Relaxed structures from a DFT study of the reaction N-GaMe2* + N2H4 → N-GaMe(NHNH2)* + CH4 (co-reactant's ligand exchange; following N-H* + GaMe3 → N-GaMe2* + CH4; the grafted Ga is bonded to one N and one NH2 of the surface) on β-Si3N4(0001) with 6.0 NH2 and 6.0 NH per nm²

They can include metastable forms, forms that only their symmetry keeps from distorting, and reference structures, such as a clean host or a free molecule. Many lattices were held, and may come from another functional. Learned potentials proposed many of the starting structures, and made any amorphous part.

A slab (2 C, 1 Ga, 54 H, 71 N and 45 Si atoms), relaxed in r2SCAN+rVV10 with the first 60 atoms held:
173
Lattice="13.1581 0 0 -6.5791 11.3953 0 0 0 25" pbc="T T F"
H 10.907 0.976 6
H 6.859 1.361 6
H 1.971 1.461 6
H 4.328 4.775 6
H 0.28 5.159 6
H 8.55 5.26 6
H -2.251 8.573 6
H 6.859 8.958 6
H 1.971 9.058 6
H 4.546 1.866 6.36
H -0.657 2.727 6.36
H 9.268 3.005 6.359
H -2.033 5.664 6.36
H 5.922 6.525 6.36
H 2.69 6.803 6.359
H 4.546 9.463 6.36
H -0.657 10.323 6.36
H -3.89 10.602 6.359
N 8.772 0 7.197
Si 10.487 0.212 7.197
Si 7.731 1.378 7.197
Si 1.52 2.207 7.197
N -0.203 2.392 7.197
N 4.609 2.426 7.197
N 8.752 2.779 7.197
N 2.193 3.798 7.197
Si 3.908 4.011 7.197
Si 1.152 5.177 7.197
Si 8.099 6.006 7.197
N -1.97 6.225 7.197
N 6.376 6.19 7.197
N 2.173 6.577 7.197
N -4.386 7.597 7.197
Si -2.672 7.809 7.197
Si 7.731 8.975 7.197
Si 1.52 9.804 7.197
N -0.203 9.989 7.197
N 4.609 10.023 7.197
N -4.406 10.375 7.197
N 4.386 0 8.649
N 10.985 1.02 8.649
N 1.97 1.372 8.649
N 6.782 1.406 8.649
Si 5.059 1.591 8.649
Si -1.152 2.42 8.649
Si 9.251 3.586 8.649
N -2.193 3.798 8.649
N 4.406 4.818 8.649
N 0.203 5.205 8.649
N 8.549 5.171 8.649
Si -1.52 5.39 8.649
Si 5.427 6.218 8.649
Si 2.672 7.384 8.649
N 4.386 7.597 8.649
N -2.173 8.617 8.649
N 1.97 8.969 8.649
N 6.782 9.003 8.649
Si 5.059 9.188 8.649
Si -1.152 10.017 8.649
Si -3.908 11.183 8.649
N 8.778 -0.001 10.127
Si 10.505 0.188 10.103
Si 7.746 1.392 10.098
Si 1.505 2.212 10.096
N -0.217 2.397 10.089
N 4.619 2.416 10.087
N 8.762 2.795 10.094
N 2.194 3.802 10.128
Si 3.915 3.999 10.097
Si 1.159 5.19 10.1
Si 8.087 6.012 10.1
N -1.965 6.213 10.093
N 6.361 6.193 10.094
N 2.186 6.589 10.095
N 8.764 7.605 10.135
Si -2.671 7.799 10.1
Si 7.719 8.994 10.123
Si 1.511 9.808 10.089
N -0.212 9.984 10.087
N 4.621 9.995 10.129
N -4.405 10.39 10.09
N 11 0.995 11.548
N 1.963 1.383 11.544
N 6.803 1.425 11.549
Si 5.087 1.579 11.533
Si -1.164 2.407 11.549
Si 2.682 7.397 11.549
N 1.954 8.969 11.544
Si -1.163 10.001 11.539
Si -3.895 11.211 11.53
Si 9.245 3.608 11.556
N -2.192 3.8 11.643
N 4.416 4.796 11.553
N 0.22 5.234 11.557
N 8.534 5.183 11.553
Si -1.504 5.388 11.555
Si 5.418 6.208 11.551
N -2.158 8.594 11.552
N 6.796 9.04 11.607
N -2.179 11.394 11.609
N 4.392 7.596 11.665
Si 5.062 9.207 11.656
N -0.137 2.449 12.912
N 4.554 2.42 12.911
N 8.749 2.749 12.943
N 6.432 6.218 12.928
N -2.011 6.252 12.94
N 2.202 6.519 12.948
N -0.16 10.035 12.923
N -4.354 10.35 12.914
Si 10.498 0.223 13.024
Si 7.723 1.388 13.019
Si 1.548 2.209 13.007
Si 3.908 3.99 13
Si 1.154 5.157 13.014
Si 8.128 6.02 13.016
Si -2.675 7.826 13.018
Si 1.531 9.855 12.957
Si 7.778 9.005 13.053
N 4.515 10.015 13.074
N 8.776 0.023 13.169
N 2.203 3.799 13.174
N -4.378 7.604 13.17
H 4.141 1.79 13.599
H 9.539 2.647 13.59
H -0.467 3.144 13.584
H -2.449 5.62 13.614
H 3 6.404 13.578
H 6.017 6.8 13.648
H -3.62 10.346 13.62
H -0.487 10.752 13.571
H 1.758 7.942 14.242
N 10.921 1.274 14.328
N 6.713 1.307 14.421
N 2.096 1.378 14.421
H 11.903 1.505 14.397
N 4.391 4.822 14.419
N 0.153 5.097 14.419
N 8.683 5.197 14.427
N -2.221 8.725 14.425
N 1.975 8.932 14.4
H 6.042 2.059 14.518
H -0.545 5.819 14.533
H 1.781 0.426 14.564
H 8.416 4.231 14.558
H 5.382 4.933 14.579
H -1.231 8.853 14.589
N 7.058 9.194 14.598
H 6.414 9.969 14.696
Ga 3.963 9.236 14.805
H 6.735 8.404 15.133
H 10.553 1.004 15.227
H 1.425 9.288 15.194
H 7.205 1.146 15.298
H 2.014 1.92 15.272
H 3.907 4.564 15.268
H 0.635 4.895 15.284
H 8.644 5.729 15.286
H 5.199 6.856 15.274
H -2.719 8.453 15.264
H -0.618 10.776 15.722
C 4.61 7.623 15.765
H 3.728 7.115 16.175
H 2.949 11.235 16.225
N -0.063 10.305 16.433
C 3.728 10.48 16.362
H 5.177 8.013 16.618
H 4.648 10.972 16.691
H -0.692 9.718 16.977
H 3.408 9.822 17.183
N 0.522 11.339 17.239
H 1.372 10.97 17.65
H 6.479 0.231 17.99

A slab (1 C, 1 Ga, 50 H, 71 N and 45 Si atoms), relaxed in r2SCAN+rVV10 with the first 60 atoms held:
168
Lattice="13.1581 0 0 -6.5791 11.3953 0 0 0 25" pbc="T T F"
H 10.907 0.976 6
H 6.859 1.361 6
H 1.971 1.461 6
H 4.328 4.775 6
H 0.28 5.159 6
H 8.55 5.26 6
H -2.251 8.573 6
H 6.859 8.958 6
H 1.971 9.058 6
H 4.546 1.866 6.36
H -0.657 2.727 6.36
H 9.269 3.005 6.359
H -2.033 5.664 6.36
H 5.922 6.525 6.36
H 2.689 6.803 6.359
H 4.546 9.463 6.36
H -0.657 10.323 6.36
H -3.89 10.602 6.359
N 8.772 0 7.197
Si 10.487 0.212 7.197
Si 7.731 1.379 7.197
Si 1.52 2.207 7.197
N -0.203 2.392 7.197
N 4.609 2.426 7.197
N 8.752 2.779 7.197
N 2.193 3.798 7.197
Si 3.908 4.011 7.197
Si 1.152 5.177 7.197
Si 8.099 6.006 7.197
N -1.97 6.225 7.197
N 6.376 6.191 7.197
N 2.173 6.577 7.197
N -4.386 7.597 7.197
Si -2.672 7.809 7.197
Si 7.731 8.975 7.197
Si 1.52 9.804 7.197
N -0.203 9.989 7.197
N 4.609 10.023 7.197
N -4.406 10.375 7.197
N 4.386 0 8.649
N 10.985 1.02 8.649
N 1.97 1.372 8.649
N 6.783 1.406 8.649
Si 5.059 1.591 8.649
Si -1.152 2.42 8.649
Si 9.251 3.586 8.649
N -2.193 3.799 8.649
N 4.406 4.818 8.649
N 0.203 5.205 8.649
N 8.549 5.171 8.649
Si -1.52 5.389 8.649
Si 5.427 6.218 8.649
Si 2.672 7.384 8.649
N 4.386 7.597 8.649
N -2.173 8.617 8.649
N 1.97 8.969 8.649
N 6.782 9.003 8.649
Si 5.059 9.188 8.649
Si -1.152 10.017 8.649
Si -3.908 11.183 8.649
N 8.773 0.001 10.122
Si 10.495 0.201 10.096
Si 7.741 1.392 10.098
Si 1.507 2.209 10.099
N -0.216 2.397 10.09
N 4.613 2.409 10.09
N 8.757 2.797 10.094
N 2.194 3.798 10.125
Si 3.915 3.999 10.104
Si 1.161 5.188 10.101
Si 8.087 6.008 10.1
N -1.958 6.212 10.097
N 6.362 6.193 10.096
N 2.181 6.591 10.095
N -4.386 7.6 10.131
Si -2.664 7.796 10.101
Si 7.732 8.985 10.101
Si 1.51 9.808 10.097
N -0.216 9.982 10.093
N 4.617 10.01 10.104
N -4.404 10.388 10.097
N 10.98 1.021 11.534
N 6.793 1.412 11.546
Si 5.075 1.567 11.539
Si -1.161 2.412 11.549
Si 2.677 7.406 11.548
N 1.954 1.375 11.553
Si 9.248 3.607 11.554
N -2.189 3.804 11.647
N 4.413 4.795 11.56
N 0.227 5.233 11.562
N 8.537 5.183 11.555
Si -1.495 5.388 11.56
Si 5.41 6.208 11.552
N 4.388 7.602 11.637
N -2.161 8.591 11.559
N 1.967 8.981 11.552
N 6.788 9.01 11.563
Si 5.058 9.206 11.593
Si -1.155 9.995 11.556
Si -3.916 11.198 11.557
N -2.195 11.376 11.641
N -0.143 2.432 12.923
N 4.564 2.409 12.919
N 8.741 2.744 12.938
N 6.429 6.248 12.923
N 2.187 6.542 12.945
N -0.143 10.014 12.938
Si 10.492 0.231 13
Si 7.721 1.375 13.009
Si 1.55 2.224 13.011
Si 3.923 3.98 13.028
Si 1.167 5.169 13.021
Si 8.113 6.004 13.019
N -2.004 6.246 12.951
Si -2.67 7.815 13.02
Si 7.745 8.945 12.988
Si 1.56 9.83 13
N 4.575 10.06 12.983
N -4.415 10.328 12.954
N 8.781 0.02 13.163
N 2.21 3.811 13.151
N -4.376 7.589 13.167
H 4.142 1.781 13.604
H 9.526 2.645 13.59
H -0.481 3.116 13.603
H -2.429 5.612 13.629
H -3.634 10.252 13.61
H -0.472 10.716 13.605
H 2.903 6.625 13.665
H 5.933 6.575 13.748
N 10.891 1.235 14.351
N 6.724 1.28 14.42
N 2.125 1.416 14.419
N 0.179 5.094 14.433
N 8.651 5.18 14.436
N -2.251 8.737 14.422
H 11.871 1.446 14.485
H 8.395 4.204 14.525
H 5.537 4.533 14.512
N 4.521 4.596 14.515
H 1.687 8.069 14.534
H -1.274 8.974 14.538
N 2.078 9.004 14.457
N 6.804 9.024 14.51
H 1.865 0.46 14.599
H 6.021 1.994 14.555
H -0.505 5.821 14.585
H 4.305 5.583 14.7
Ga 4.706 9.256 14.701
H 7.148 9.822 15.041
H 6.937 8.194 15.1
H 10.466 0.945 15.22
N 4.46 7.399 15.236
H 7.235 1.101 15.276
H 2.221 1.973 15.256
H 0.662 4.835 15.283
H 8.508 5.688 15.299
H -2.655 8.393 15.283
H 1.805 9.545 15.273
H 3.584 7.384 15.76
N 5.539 7.001 16.129
H 5.454 6 16.301
C 4.585 10.29 16.401
H 5.313 11.103 16.473
H 3.591 10.723 16.561
H 5.444 7.46 17.035
H 4.765 9.613 17.246

A slab (1 C, 1 Ga, 50 H, 71 N and 45 Si atoms), relaxed in r2SCAN+rVV10 with the first 60 atoms held:
168
Lattice="13.1581 0 0 -6.5791 11.3953 0 0 0 25" pbc="T T F"
H 10.907 0.976 6
H 6.859 1.361 6
H 1.971 1.461 6
H 4.328 4.775 6
H 0.28 5.159 6
H 8.55 5.26 6
H -2.251 8.573 6
H 6.859 8.958 6
H 1.971 9.058 6
H 4.546 1.866 6.36
H -0.657 2.727 6.36
H 9.269 3.005 6.359
H -2.033 5.664 6.36
H 5.922 6.525 6.36
H 2.689 6.803 6.359
H 4.546 9.463 6.36
H -0.657 10.323 6.36
H -3.89 10.602 6.359
N 8.772 0 7.197
Si 10.487 0.212 7.197
Si 7.731 1.379 7.197
Si 1.52 2.207 7.197
N -0.203 2.392 7.197
N 4.609 2.426 7.197
N 8.752 2.779 7.197
N 2.193 3.798 7.197
Si 3.908 4.011 7.197
Si 1.152 5.177 7.197
Si 8.099 6.006 7.197
N -1.97 6.225 7.197
N 6.376 6.191 7.197
N 2.173 6.577 7.197
N -4.386 7.597 7.197
Si -2.672 7.809 7.197
Si 7.731 8.975 7.197
Si 1.52 9.804 7.197
N -0.203 9.989 7.197
N 4.609 10.023 7.197
N -4.406 10.375 7.197
N 4.386 0 8.649
N 10.985 1.02 8.649
N 1.97 1.372 8.649
N 6.783 1.406 8.649
Si 5.059 1.591 8.649
Si -1.152 2.42 8.649
Si 9.251 3.586 8.649
N -2.193 3.799 8.649
N 4.406 4.818 8.649
N 0.203 5.205 8.649
N 8.549 5.171 8.649
Si -1.52 5.389 8.649
Si 5.427 6.218 8.649
Si 2.672 7.384 8.649
N 4.386 7.597 8.649
N -2.173 8.617 8.649
N 1.97 8.969 8.649
N 6.782 9.003 8.649
Si 5.059 9.188 8.649
Si -1.152 10.017 8.649
Si -3.908 11.183 8.649
Si 10.495 0.199 10.096
Si 7.744 1.391 10.097
Si 1.504 2.208 10.098
N -0.218 2.397 10.091
N 4.615 2.412 10.089
N 8.755 2.799 10.095
N 2.192 3.799 10.13
Si 3.914 3.999 10.101
Si 1.158 5.19 10.101
Si 8.084 6.006 10.104
N -1.963 6.213 10.094
N 6.36 6.191 10.097
N 2.182 6.59 10.094
N -4.388 7.599 10.133
Si -2.666 7.797 10.101
Si 7.73 8.985 10.108
Si 1.512 9.804 10.099
N -0.213 9.975 10.092
N 4.621 10.009 10.107
N -4.4 10.384 10.091
N 2.194 11.394 10.122
N 10.969 1.025 11.532
N 1.954 1.367 11.547
N 6.798 1.415 11.545
Si 5.083 1.566 11.532
Si -1.173 2.413 11.546
Si 2.682 7.401 11.549
Si -3.895 11.198 11.538
Si 9.237 3.611 11.559
N 10.959 3.805 11.645
N 4.41 4.796 11.563
N 0.214 5.23 11.556
N 8.525 5.186 11.564
Si -1.508 5.388 11.557
Si 5.419 6.21 11.561
N 4.392 7.602 11.639
N -2.163 8.589 11.561
N 1.967 8.973 11.554
N 6.795 9.021 11.58
Si 5.062 9.209 11.602
Si -1.146 9.987 11.558
N -2.177 11.376 11.625
N -0.157 2.426 12.921
N 4.546 2.406 12.906
N 8.736 2.745 12.943
N -2.024 6.243 12.946
N 2.196 6.514 12.935
N -0.135 10.004 12.942
N -4.361 10.333 12.934
Si 10.49 0.235 13
Si 7.723 1.371 13.009
Si 1.533 2.205 13.002
Si 3.894 3.974 12.998
Si 1.15 5.158 13.012
Si 8.084 6.011 13.03
N 6.399 6.219 12.954
Si -2.687 7.813 13.02
Si 7.759 8.985 13.009
Si 1.571 9.818 13.01
N 4.585 10.073 12.985
N 8.779 0.016 13.168
N 2.188 3.79 13.159
N 8.76 7.598 13.182
H 4.137 1.776 13.596
H 9.521 2.651 13.596
H -0.487 3.115 13.598
H -2.462 5.607 13.614
H 2.974 6.439 13.588
H -3.572 10.24 13.58
H -0.468 10.702 13.61
H 5.886 6.708 13.728
N 10.883 1.24 14.354
N 6.713 1.284 14.413
N 2.107 1.387 14.415
N 0.152 5.089 14.419
N 8.66 5.193 14.439
N -2.252 8.732 14.42
N 2.127 8.978 14.439
H 1.903 0.401 14.494
H 11.863 1.449 14.491
H 6.04 2.028 14.538
N 4.364 4.716 14.486
H -0.534 5.822 14.54
H 1.814 8.013 14.488
H -1.271 8.947 14.541
N 6.884 9.216 14.542
H 8.404 4.223 14.564
H 5.363 4.872 14.566
Ga 4.756 9.312 14.722
H 7.225 10.074 14.965
N 4.88 7.441 15.058
H 10.46 0.939 15.221
H 4.037 6.887 15.161
H 7.016 8.457 15.223
H 7.22 1.098 15.27
H 1.961 1.878 15.286
H 4.028 4.175 15.276
H 0.647 4.893 15.279
H 8.607 5.723 15.299
H -2.675 8.41 15.281
H 1.862 9.466 15.288
H 6.043 6.164 16.092
N 5.783 7.149 16.141
C 4.515 10.301 16.428
H 3.518 10.742 16.53
H 5.248 11.1 16.571
H 5.338 7.286 17.049
H 4.635 9.594 17.257

A slab (1 C, 1 Ga, 50 H, 71 N and 45 Si atoms), relaxed in r2SCAN+rVV10 with the first 60 atoms held:
168
Lattice="13.1581 0 0 -6.5791 11.3953 0 0 0 25" pbc="T T F"
H 10.907 0.976 6
H 6.859 1.361 6
H 1.971 1.461 6
H 4.328 4.775 6
H 0.28 5.159 6
H 8.55 5.26 6
H -2.251 8.573 6
H 6.859 8.958 6
H 1.971 9.058 6
H 4.546 1.866 6.36
H -0.657 2.727 6.36
H 9.269 3.005 6.359
H -2.033 5.664 6.36
H 5.922 6.525 6.36
H 2.689 6.803 6.359
H 4.546 9.463 6.36
H -0.657 10.323 6.36
H -3.89 10.602 6.359
N 8.772 0 7.197
Si 10.487 0.212 7.197
Si 7.731 1.379 7.197
Si 1.52 2.207 7.197
N -0.203 2.392 7.197
N 4.609 2.426 7.197
N 8.752 2.779 7.197
N 2.193 3.798 7.197
Si 3.908 4.011 7.197
Si 1.152 5.177 7.197
Si 8.099 6.006 7.197
N -1.97 6.225 7.197
N 6.376 6.191 7.197
N 2.173 6.577 7.197
N -4.386 7.597 7.197
Si -2.672 7.809 7.197
Si 7.731 8.975 7.197
Si 1.52 9.804 7.197
N -0.203 9.989 7.197
N 4.609 10.023 7.197
N -4.406 10.375 7.197
N 4.386 0 8.649
N 10.985 1.02 8.649
N 1.97 1.372 8.649
N 6.783 1.406 8.649
Si 5.059 1.591 8.649
Si -1.152 2.42 8.649
Si 9.251 3.586 8.649
N -2.193 3.799 8.649
N 4.406 4.818 8.649
N 0.203 5.205 8.649
N 8.549 5.171 8.649
Si -1.52 5.389 8.649
Si 5.427 6.218 8.649
Si 2.672 7.384 8.649
N 4.386 7.597 8.649
N -2.173 8.617 8.649
N 1.97 8.969 8.649
N 6.782 9.003 8.649
Si 5.059 9.188 8.649
Si -1.152 10.017 8.649
Si -3.908 11.183 8.649
N 8.772 0 10.122
Si 10.493 0.2 10.096
Si 7.74 1.391 10.099
Si 1.506 2.208 10.099
N -0.216 2.397 10.09
N 4.616 2.411 10.092
N 8.756 2.797 10.092
N 2.195 3.798 10.129
Si 3.917 3.999 10.108
Si 1.16 5.188 10.1
Si 8.088 6.008 10.1
N -1.959 6.212 10.096
N 6.363 6.194 10.094
N 2.182 6.59 10.095
N -4.386 7.6 10.131
Si -2.663 7.796 10.101
Si 7.732 8.984 10.102
Si 1.51 9.807 10.098
N -0.215 9.98 10.093
N 4.618 10.01 10.105
N -4.4 10.384 10.093
N 10.974 1.021 11.533
N 1.95 1.364 11.548
N 6.794 1.413 11.547
Si 5.075 1.57 11.543
Si -1.168 2.411 11.546
Si 2.676 7.404 11.549
Si -3.907 11.194 11.548
Si 9.245 3.606 11.553
N -2.193 3.803 11.643
N 4.418 4.8 11.569
N 0.222 5.226 11.557
N 8.535 5.183 11.554
Si -1.499 5.385 11.557
Si 5.416 6.216 11.552
N 4.387 7.604 11.641
N -2.158 8.59 11.56
N 1.966 8.979 11.553
N 6.791 9.014 11.566
Si 5.059 9.209 11.596
Si -1.151 9.994 11.558
N -2.188 11.377 11.637
N -0.153 2.423 12.922
N 4.544 2.411 12.915
N 8.741 2.744 12.934
N -2.007 6.241 12.95
N 6.426 6.246 12.925
N 2.18 6.529 12.938
N -0.141 10.014 12.942
N -4.392 10.323 12.945
Si 10.489 0.235 13.002
Si 7.721 1.378 13.011
Si 1.539 2.209 13.002
Si 3.92 3.989 13.024
Si 1.16 5.154 13.014
Si 8.108 5.999 13.022
Si -2.67 7.811 13.019
Si 7.756 8.95 12.988
Si 1.564 9.826 13.005
N 4.581 10.067 12.986
N 2.199 3.789 13.148
N 8.777 0.018 13.169
N -4.377 7.586 13.166
H 4.152 1.78 13.614
H 9.513 2.67 13.601
H -0.488 3.109 13.599
H -2.442 5.606 13.622
H 2.913 6.562 13.642
H -3.606 10.237 13.594
H -0.471 10.718 13.606
H 5.945 6.62 13.739
N 10.889 1.234 14.356
N 6.717 1.307 14.419
N 2.102 1.386 14.416
N 0.168 5.086 14.426
N 8.661 5.182 14.438
N -2.248 8.732 14.42
H 1.854 0.413 14.521
H 11.869 1.438 14.497
H 6.077 2.082 14.549
N 4.449 4.673 14.519
H 1.709 8.046 14.514
H -1.272 8.968 14.537
N 2.092 8.986 14.452
N 6.841 9.078 14.518
H 8.325 4.234 14.558
H 4.532 5.696 14.567
H -0.518 5.815 14.566
Ga 4.753 9.287 14.709
H 7.199 9.886 15.02
H 6.962 8.262 15.134
H 10.454 0.948 15.222
H 3.777 4.411 15.238
N 4.606 7.412 15.202
H 7.234 1.123 15.27
H 2.01 1.899 15.283
H 0.641 4.835 15.283
H 8.525 5.722 15.284
H -2.656 8.392 15.282
H 1.821 9.511 15.279
H 3.708 7.284 15.67
H 5.734 6.015 16.124
N 5.673 7.034 16.113
C 4.584 10.298 16.415
H 5.306 11.114 16.511
H 3.586 10.723 16.561
H 5.476 7.344 17.063
H 4.755 9.608 17.251

A slab (1 C, 1 Ga, 50 H, 71 N and 45 Si atoms), relaxed in r2SCAN+rVV10 with the first 60 atoms held:
168
Lattice="13.1581 0 0 -6.5791 11.3953 0 0 0 25" pbc="T T F"
H 10.907 0.976 6
H 6.859 1.361 6
H 1.971 1.461 6
H 4.328 4.775 6
H 0.28 5.159 6
H 8.55 5.26 6
H -2.251 8.573 6
H 6.859 8.958 6
H 1.971 9.058 6
H 4.546 1.866 6.36
H -0.657 2.727 6.36
H 9.268 3.005 6.359
H -2.033 5.664 6.36
H 5.922 6.525 6.36
H 2.69 6.803 6.359
H 4.546 9.463 6.36
H -0.657 10.323 6.36
H -3.89 10.602 6.359
N 8.772 0 7.197
Si 10.487 0.212 7.197
Si 7.731 1.378 7.197
Si 1.52 2.207 7.197
N -0.203 2.392 7.197
N 4.609 2.426 7.197
N 8.752 2.779 7.197
N 2.193 3.798 7.197
Si 3.908 4.011 7.197
Si 1.152 5.177 7.197
Si 8.099 6.006 7.197
N -1.97 6.225 7.197
N 6.376 6.19 7.197
N 2.173 6.577 7.197
N -4.386 7.597 7.197
Si -2.672 7.809 7.197
Si 7.731 8.975 7.197
Si 1.52 9.804 7.197
N -0.203 9.989 7.197
N 4.609 10.023 7.197
N -4.406 10.375 7.197
N 4.386 0 8.649
N 10.985 1.02 8.649
N 1.97 1.372 8.649
N 6.782 1.406 8.649
Si 5.059 1.591 8.649
Si -1.152 2.42 8.649
Si 9.251 3.586 8.649
N -2.193 3.798 8.649
N 4.406 4.818 8.649
N 0.203 5.205 8.649
N 8.549 5.171 8.649
Si -1.52 5.39 8.649
Si 5.427 6.218 8.649
Si 2.672 7.384 8.649
N 4.386 7.597 8.649
N -2.173 8.617 8.649
N 1.97 8.969 8.649
N 6.782 9.003 8.649
Si 5.059 9.188 8.649
Si -1.152 10.017 8.649
Si -3.908 11.183 8.649
N 8.773 0.002 10.123
Si 10.495 0.201 10.096
Si 7.741 1.392 10.098
Si 1.507 2.209 10.1
N -0.216 2.398 10.09
N 4.613 2.408 10.091
N 8.757 2.797 10.094
N 2.193 3.798 10.125
Si 3.914 3.998 10.105
Si 1.16 5.188 10.102
Si 8.086 6.009 10.1
N -1.958 6.213 10.097
N 6.362 6.193 10.096
N 2.181 6.591 10.096
N -4.386 7.6 10.131
Si -2.664 7.797 10.102
Si 7.731 8.986 10.103
Si 1.51 9.809 10.096
N -0.216 9.982 10.095
N 4.615 10.01 10.103
N -4.403 10.387 10.097
N 10.98 1.022 11.533
N 6.793 1.412 11.547
Si 5.074 1.565 11.54
Si -1.161 2.414 11.548
Si 2.677 7.405 11.548
N 1.955 1.374 11.553
Si 9.248 3.608 11.554
N -2.19 3.806 11.647
N 4.413 4.794 11.561
N 0.226 5.234 11.562
N 8.537 5.184 11.555
Si -1.496 5.39 11.561
Si 5.41 6.207 11.552
N 4.387 7.601 11.638
N -2.162 8.592 11.561
N 1.968 8.98 11.55
N 6.786 9.011 11.562
Si 5.056 9.206 11.592
Si -1.153 9.994 11.559
Si -3.916 11.196 11.559
N -2.194 11.374 11.644
N -0.143 2.433 12.922
N 4.562 2.406 12.92
N 8.741 2.747 12.938
N 6.427 6.245 12.924
N 2.189 6.542 12.946
N -0.138 10.011 12.942
Si 10.494 0.234 12.999
Si 7.721 1.378 13.01
Si 1.55 2.224 13.011
Si 3.924 3.978 13.029
Si 1.166 5.168 13.021
Si 8.112 6.004 13.02
N -2.007 6.248 12.951
Si -2.675 7.817 13.021
Si 7.736 8.947 12.993
Si 1.566 9.835 12.995
N 4.568 10.06 12.979
N -4.42 10.328 12.956
N 8.782 0.025 13.164
N 2.21 3.811 13.152
N -4.381 7.591 13.17
H 4.138 1.779 13.603
H 9.526 2.65 13.591
H -0.482 3.114 13.603
H -2.431 5.613 13.629
H -3.64 10.251 13.613
H -0.466 10.715 13.607
H 2.916 6.608 13.657
H 5.934 6.576 13.749
N 10.897 1.236 14.351
N 6.726 1.283 14.422
N 2.122 1.416 14.42
N 0.177 5.094 14.433
N 8.65 5.182 14.438
N -2.255 8.739 14.423
N 2.105 9.007 14.45
H 11.879 1.438 14.488
H 8.391 4.209 14.533
H 5.539 4.526 14.512
N 4.523 4.589 14.517
H 1.732 8.063 14.515
H -1.278 8.974 14.543
N 6.782 9.026 14.504
H 1.864 0.459 14.6
H 6.018 1.993 14.552
H -0.506 5.824 14.582
H 4.306 5.575 14.707
Ga 4.651 9.241 14.695
H 7.104 9.836 15.029
H 6.923 8.205 15.103
H 10.469 0.948 15.218
N 4.448 7.381 15.243
H 7.238 1.114 15.279
H 2.218 1.973 15.257
H 0.661 4.84 15.284
H 8.513 5.695 15.299
H -2.665 8.401 15.284
H 1.814 9.533 15.27
H 3.577 7.354 15.776
N 5.539 6.997 16.127
H 5.467 5.996 16.303
C 4.536 10.28 16.395
H 3.56 10.757 16.533
H 5.297 11.062 16.483
H 5.449 7.46 17.031
H 4.667 9.596 17.243
